First-principles data

Crystal  Symmetry  Functional  Remark  Result
Ba8P4SO  C2/m, no. 12  HISS+SOC  -  directionally averaged hole effective mass (harmonic mean) 0.771 m_e; highest zone-center phonon frequency of the computed cell 356.7 cm⁻¹
BaCu2Te2  P-3m1, no. 164  PBEsol  -  directionally averaged hole effective mass (harmonic mean) 0.197 m_e
CsRbK2Au2Bi2  Pm  PBEsol  doubtful  directionally averaged hole effective mass (harmonic mean) 1.411 m_e
Cu2HgSiSTe3  Cm, no. 8  r2SCAN  doubtful: the gap is so narrow that the bands may be inverted  directionally averaged hole effective mass (harmonic mean) 0.199 m_e
In2MnMgF6  Fm-3m  HSE06  -  directionally averaged hole effective mass (harmonic mean) 1.465 m_e; highest spin magnetic moment among all atomic sites 4.497 Bohr magnetons
Cs2CdSe2  Ibam, no. 72  r2SCAN+D3(BJ)-ATM  doubtful  directionally averaged hole effective mass (harmonic mean) 1.612 m_e
AgPbP  R3m  WC  doubtful: the gap is so narrow that the bands may be inverted  directionally averaged hole effective mass (harmonic mean) 0.239 m_e
NaLa2TaS2O4  P1, no. 1  r2SCAN  doubtful  directionally averaged hole effective mass (harmonic mean) 0.963 m_e
Pb3CdSTe3  R3m  LDA  doubtful: the gap is so narrow that the bands may be inverted  directionally averaged hole effective mass (harmonic mean) 0.230 m_e
SrYAgSe3  C2/m, no. 12  WC  -  directionally averaged hole effective mass (harmonic mean) 0.340 m_e
CsNaMg2P2  P4mm  PBEsol  -  directionally averaged hole effective mass (harmonic mean) 0.676 m_e; Hill shear modulus 13.56 GPa; Hill Young's modulus E_H 34.18 GPa; stiffness matrix element C11 71.77 GPa; stiffness matrix element C12 3.91 GPa
Be4CdTe5  I-4m2  LDA  -  directionally averaged hole effective mass (harmonic mean) 0.307 m_e
KCuCl2  I-42d, no. 122  mBJ  -  directionally averaged hole effective mass (harmonic mean) 3.545 m_e
Ba2LuAsO6  Fm-3m  PBEsol  doubtful  directionally averaged hole effective mass (harmonic mean) 1.647 m_e
In5Ga2P5As2  R3m  r2SCAN+D3(BJ)-ATM  -  directionally averaged hole effective mass (harmonic mean) 0.191 m_e
Li4SrBi2  R-3m, no. 166  r2SCAN  -  directionally averaged hole effective mass (harmonic mean) 0.229 m_e
potassium azide (KN3)  R-3m, no. 166  SG4  -  directionally averaged hole effective mass (harmonic mean) 2.422 m_e
Sr4Zr3PbO12  Im-3m, no. 229  r2SCAN  doubtful  directionally averaged hole effective mass (harmonic mean) 1.293 m_e
Sr2MgI6  C2/m  r2SCAN+rVV10  -  directionally averaged hole effective mass (harmonic mean) 0.798 m_e
Pb3Ge2Se2Te3  Imm2  PBEsol  doubtful: the gap is so narrow that the bands may be inverted  directionally averaged hole effective mass (harmonic mean) 0.131 m_e
GaB2NP2  P3m1, no. 156  TASK  -  directionally averaged hole effective mass (harmonic mean) 0.331 m_e
ScY2N3  Immm  mTASK  -  directionally averaged hole effective mass (harmonic mean) 0.377 m_e
ZnGe2O5  C2/c, no. 15  optB88-vdW  doubtful  directionally averaged hole effective mass (harmonic mean) 2.371 m_e
Mg3GeSe4  I-42m, no. 121  LDA  -  directionally averaged hole effective mass (harmonic mean) 0.740 m_e